Calculated properties

Q: What does r2SCAN give for tetragonal PdZrHfH₂ [I4mm]?
A: The volume is 12.7 Å³/atom.